- lithium indium sulfide (LiInS2) in P3m1: GW (G₀W₀@PBE) theoretical band gap 1.98 eV; vs experiment: LiInS2 (orthorhombic, Pna21): band gap 3.57 eV (direct)